Simulation summary

With the study of a defect in HSE06 (on r2SCAN's structures), we obtain for Ca on the Na site in monoclinic Na$_4$AlTiGe$_2$O$_8$(PO$_4$) (#9) a HSE06 trap depth of the deepest defect level, relative to the nearest band edge of 0.99 eV and a dopant donor level below the CBM (HSE06) of 0.99 eV.

Calculations on Ga on the Cd site in tetragonal Cd$_2$OTe (#122) with a hydrogen-like model (on r2SCAN's band mass) (remark: a hydrogen-like estimate) yield a HSE06 trap depth of the deepest defect level, relative to the nearest band edge of 0.00 eV and an E$_C$ − E$_D$ for Ga (HSE06) of 0.00 eV.

With the study of a defect in HSE06 (with r2SCAN's lattice and size correction), we obtain for a Ge-on-Be antisite defect in monoclinic ordered BeGeAs$_{1.5}$P$_{0.5}$ (#5) a HSE06 trap depth of the deepest defect level, relative to the nearest band edge of 0.19 eV.

With a hydrogen-like model (on r2SCAN's band mass), we obtain for P on Si's site in 3C-SiC (F-43m) (remark: a hydrogen-like estimate) a HSE06 trap depth of the deepest defect level, relative to the nearest band edge of 0.04 eV and an E$_C$ − E$_D$ for P (HSE06) of 0.04 eV.